wurtzite GaN alloyed with Sc at 41.7% of the cation sites, (0001) epitaxial film, biaxial strain of +2%, alloy modelled by one Ga₂₈Sc₂₀N₄₈ SQS, spatially uniform P reversal passing through hexagonal BN-like layers by DFT (PBEsol) (remark: the same calculation in r2SCAN+rVV10 missed its lab check; real films switch at far lower fields) → Ec (intrinsic, max. path slope, forward) 13.4 MV/cm, intrinsic coercive field from max. dE/dP along the path, backward switching 13.5 MV/cm
Y/Nb co-substituted Pca2₁ ZrO₂ (Y on 6.25% of cation sites, Nb on 6.25% of cation sites), (001) epitaxial film, biaxial strain of -2%, alloy modelled by one Zr₂₈Y₂Nb₂O₆₄ SQS, spatially uniform switching via a tetragonal structure by DFT (PBEsol) (remark: the same calculation in r2SCAN+rVV10 missed its lab check; real films switch at far lower fields) → Ec (intrinsic, max. path slope, forward) 9.5 MV/cm, intrinsic coercive field from max. dE/dP along the path, backward switching 9.5 MV/cm